Calculated properties

| Compound | Space group | Theory | Formation energy from the elements [eV atom⁻¹] |
|---|---|---|---|
| triclinic W3SnTi3Pb2O18 | P-1 | DFT (r2SCAN) | -2.46 |
| monoclinic ordered Mg0.5Hg0.25Zn0.25Sb | P21 | DFT (r2SCAN) | -0.19 |
| Na4AgAu | I422 | DFT (r2SCAN) | -0.15 |
| monoclinic Mo3TiCs2O12 | C2 | DFT (r2SCAN) | -2.38 |
| orthorhombic Ta4SrO8 | Pmm2 | DFT (r2SCAN) | -2.93 |
| KYO2 | R-3m | r2SCAN+U | -3.09 |
| Ge5Si | Pbam | DFT (r2SCAN) | 0.04 |
| orthorhombic In6Ba4O13 | Iba2 | hybrid DFT (HSE06) | -1.98 |